First-principles data

a collision-limit estimate on PBE0-D3(BJ) run on gas-phase reaction Sn(OH)4 → Sn(OH)3 + OH (remark: not checked against measurements) finished: upper-limit estimate of log10(k∞ / s⁻¹) at T = 200 °C = -20.6, upper-limit estimate of log10(k∞ / s⁻¹) at T = 300 °C = -13.9, upper-limit estimate of log10(k∞ / s⁻¹) at T = 400 °C = -9.2
B2GP-PLYP-D3(BJ)//ωB97X-D3(BJ) run on gas-phase dissociative electron attachment e⁻ + InMe2(tBu) → InMe2 + tBu⁻ (remark: not checked against measurements) finished: thermochemical reaction threshold ΔE(0 K) = 2.35 eV
ωB97M-V//ωB97X-D3(BJ) run on the gas-phase dissociation Ir(acac)2⁻ → Ir(acac)⁻ + acac, acac: acetylacetonato (remark: not checked against measurements; a ground state's spin is unsure) finished: dissociation energy D_0 = 5.29 eV
r2SCAN-D4//ωB97X-D3(BJ) run on dissociative electron attachment to gas-phase PdBr2 yielding PdBr⁻ + Br (remark: not checked against measurements) finished: thermochemical reaction threshold ΔE(0 K) = 0.07 eV
optB88-vdW//r2SCAN+rVV10 run on methylated amorphous SiO2 with 2.8 Si-CH3/nm² and 1.4 OH/nm² (model of SiOCH), reaction OH* + MeSO3H → O3SMe* + H2O (MeSO3H = methanesulfonic acid), surface cell area 1.45 nm² (remark: not checked against measurements; one patch of a glass that a learned potential made; the slab may have a lower form) finished: reaction energy with the products still adsorbed, referenced to the separated reactants = -0.76 eV, overall reaction energy, separated reactants to separated products = -0.31 eV, byproduct desorption energy, E_des = 0.45 eV
HSE06 ΔSCF on r2SCAN+rVV10 geometries run on bare monoclinic-phase HfO2 (-111) substrate, surface Hf atom (bonded to 6 O, and to O of the adsorbate; 1.1 Å below the adsorbate-free surface's top heavy atom) beside intact adsorbed N2O, coverage 0.76 × 10¹⁴ cm⁻² (remark: its lab check passed, but had no case like this; its calibration, in a metal, may not carry over; less sure for a transition metal in a compound) finished: Hf 4f7/2 core-level binding energy (CLBE, from the surface's pre-adsorption vacuum level, aligned to one measured peak) = 21.87 eV
r2SCAN+rVV10 run on Cl-adsorbed Mo(100) (θ = 1.3 Cl/nm², initially adsorbate-free surface), 0.79 nm² supercell (remark: a rebuilt layer, which a real surface needn't reach; from a provisional projection; r2SCAN+rVV10's magnetism here may be an artefact) finished: ICOHP_avg,before of retained Mo–Mo back bonds for surface Mo that ends up bonded to 1 added Cl = -2.24 eV, post-modification mean ICOHP of surviving Mo-Mo back bonds at surface Mo bonded to 1 added Cl = -2.16 eV
r2SCAN + a Boltzmann size-effect model run on orthorhombic Ni2Si, (010) surface orientation, in-plane transport direction orthogonal to [100], no grain boundaries, purely diffuse surface scattering (remark: not checked against measurements; its bulk resistivity comes from a calculation that missed its lab check) finished: resistivity of a 5 nm wide square wire at 295 K = 44.1 μΩ·cm, resistivity of a 10 nm wide square wire at 295 K = 31.9 μΩ·cm, resistivity of a 20 nm wide square wire at 295 K = 25.8 μΩ·cm
HSE run on diamond (C), B–Mg defect pair (BC–MgC), most stable configuration of each charge state finished: algebraically smallest eigenvalue of Pij, the elastic dipole tensor, in the -1 charge state with EF at the valence-band edge (positive if the crystal expands) = 23.5 eV, middle eigenvalue of the elastic dipole tensor, charge state -1, EF at the valence band maximum (positive for lattice expansion) = 37.6 eV, largest principal elastic dipole component, q = -1, Fermi level referenced to and set at the VBM (positive sign for lattice dilation) = 37.6 eV
PBEsol on rescaled r2SCAN geometries run on Cu (No. 225), interstitial-interstitial H–O complex, pair at 4.40 Å in a cell of 108 lattice sites, no bridging host atoms, 6 Cu in the first shell of H, 6 in that of O (remark: not checked against measurements) finished: binding energy Eb (positive values indicate an attractive interaction) = 0.009 eV
scalar-relativistic r2SCAN run on an isolated pair of neutral Br and Au atoms, lowest electronic state found, head-on collision, by centre-of-mass energy (remark: not checked against measurements) finished: minimum internuclear distance at a collision energy of 1 eV = 1.842 Å, minimum internuclear distance at a collision energy of 3 eV = 1.769 Å, minimum internuclear distance at a collision energy of 10 eV = 1.621 Å, minimum internuclear distance at a collision energy of 30 eV = 1.424 Å, minimum internuclear distance at a collision energy of 100 eV = 1.171 Å, minimum internuclear distance at a collision energy of 300 eV = 0.941 Å
a mean-field microkinetic model on r2SCAN+rVV10//rev-vdW-DF2 (worse than guessing on published processes) run on thermal ALD of CoAl on Al/Co-terminated CoAl(110) from Co(CH2CHCH2)(CO)3, then Al(CH3)2Cl, then H2, doses: 10 Pa for 2 s then 100 Pa for 10 s then 100 Pa for 10 s, with 5 s purges (remark: this model missed its lab check; growth from the precursor alone may be false; the model has no sink for the precursor's carbon, so any that stays limits growth; the slab's lower magnetic state isn't used; no growth of CoAl, with solid Al2O3 favoured; that may be false, as this functional puts deposition too far uphill; not yet steady) finished: net growth per cycle (GPC) of Al at 100 °C = 0.019 atoms/nm², net growth per cycle (GPC) of Co at 100 °C = 0.020 atoms/nm²